First-principles data

crystal; symmetry; case; functional; remark; surface energy γ [J/m2]
VSn₂; P6₂22, #180; (0001) slab, 4.9 Å thin film; DFT-PBEsol; -; 1.05
SrTl; Pm-3m, #221; (110) slab, 17.0 Å thin film; rMS-RPBEl; doubtful: it includes the strain energy of another functional's geometry; 0.47
Hf3Fe2In; P4/mmm; (101) surface, 11.7 Å film; DFT-PBEsol; -; 2.18
scheelite SrWO₄; -; (101) slab, 4.9 Å thin film; DFT-HSE06; -; 0.41
Co₂AlSi; P4/mmm, #123; (110) slab, 15.2 Å thin film; DFT-PBEsol; -; 2.09
Mg₃Gd₂Ni₂; Cmmm, #65; (110) slab, 7.6 Å thin film; DFT-PBEsol; -; 1.15
Pb₄SnSeTe₄; R-3m, #166; (11-20) slab, 4.5 Å thin film; DFT (LDA); doubtful: it includes the strain energy of another functional's geometry; 0.33
Sr₂GaSbP; P2₁/m, #11; (100) slab, 13.9 Å thin film; mBEEF; doubtful: it includes the strain energy of another functional's geometry; 0.30
TiNb3C2N2; I4/mmm; (100) surface, 6.6 Å film; DFT-HSE06; doubtful: it includes the strain energy of another functional's geometry; 1.47
MgCdZnSe3; P3m1; (11-20) surface, 10.4 Å film; HISS; doubtful: it includes the strain energy of another functional's geometry; 0.40
Sr₂PdAg; P2₁/m, #11; (010) slab, 6.9 Å thin film; DFT-PBEsol; -; 0.72
Ta₅Mo₄Pt; P4/mmm, #123; (101) slab, 6.3 Å thin film; optB88-vdW; doubtful: it includes the strain energy of another functional's geometry; 3.20
NaZrS₂; R-3m, #166; (11-20) slab, 5.4 Å thin film; PET-OMat-S (machine-learned potential); -; 0.71
CrN; I4/m, #87; (100) slab, 11.2 Å thin film; SOGGA; doubtful: it includes the strain energy of another functional's geometry; 1.56
B19 TiAu; Pmma; (100) surface, 13.8 Å film; AM05; doubtful: it includes the strain energy of another functional's geometry; 1.94
NiAuSn₆; C2/m, #12; (100) slab, 9.4 Å thin film; DFT-PBEsol; -; 0.63
BaPd₂Sb₂; P4/nmm, #129; (100) slab, 7.1 Å thin film; r²SCAN+SOC; doubtful: it includes the strain energy of another functional's geometry; 0.72
Ba₂PI; R-3m, #166; (11-20) slab, 11.7 Å thin film; r²SCAN+SOC; doubtful: it includes the strain energy of another functional's geometry; 0.57
CaAl₂Te₄; I422, #97; (100) slab, 16.0 Å thin film; DFT-HSE06; -; 0.12
LiInS₂; Pna2₁, #33; (100) slab, 13.8 Å thin film; DFT-HSE06; -; 0.53
BaI₄; P-1, #2; (100) slab, 23.0 Å thin film; HISS; doubtful: it includes the strain energy of another functional's geometry; 0.13
ScZr₄Ru₅; P4/mmm, #123; (110) slab, 4.6 Å thin film; vdW-DF-cx; doubtful: it includes the strain energy of another functional's geometry; 2.43
Cs₂MoOBr₅; I4mm, #107; (100) slab, 3.7 Å thin film; DFT-PBEsol; -; 0.11
Co₆Al₅Ge; Cmmm, #65; (010) slab, 12.0 Å thin film; BEEF-vdW; doubtful: it includes the strain energy of another functional's geometry; 2.00